Calculated properties

At the DFT-r2SCAN level, Ag4HgGe2Te7 (space group #9) shows a mean distance from the Te site to its 4 nearest neighbours of 2.754 Å.
According to DFT-HSE06, MgCd3Zn2Te6 (space group Cm) has a mean distance from the Te site to its 4 nearest neighbours of 2.777 Å.
According to DFT-HSE06, Ag4AlGa3Te8 (space group C2) has a mean distance from the Te site to its 4 nearest neighbours of 2.719 Å.
At the DFT-r2SCAN level, FePTe (space group #14) shows a mean distance from the Te site to its 4 nearest neighbours of 2.577 Å.
According to DFT-HSE06, Cs2KHTe2O8 (space group #12) has a mean distance from the Te site to its 4 nearest neighbours of 1.815 Å.
At the DFT-HSE06 level, ordered Hg0.6Zn0.4Te (space group #8) shows a mean distance from the Te site to its 4 nearest neighbours of 2.771 Å.